r2SCAN meta-GGA gives Ca on Hf's site in HfZrO4 (P21) (an ordered alloy) a shortest Ca–O bond length, q = -1 of 2.23 Å and a displacement of Ca from the lattice site in charge state -1 of 0.06 Å.
HSE06 hybrid DFT predicts that the point defect Ca_Mg in Mg1 O2 Zn1 (Pmc21, no. 26) (ordered alloy) has a shortest Ca–O bond length, q = 0 of 2.17 Å and a displacement of Ca from the lattice site in charge state 0 of 0.04 Å.